r2SCAN gives a Ge vacancy near the interface of SiO2 on Si0.5Ge0.5(001) strained to Si (6.4 Å into the Si0.5Ge0.5 from interface 1, at a site bonded to 2 Ge + 2 Si) (remark: one site in one model; one charge is only metastable; a nearby site is lower; a lower state of another sort isn't counted; the same calculation in HSE06 missed its lab check) a +1/0 trap level above the Si0.5Ge0.5 valence band edge of -0.45 eV, a 0/-1 trap level above the Si0.5Ge0.5 valence band edge of -0.03 eV and a -2/-3 trap level above the Si0.5Ge0.5 valence band edge of 0.74 eV.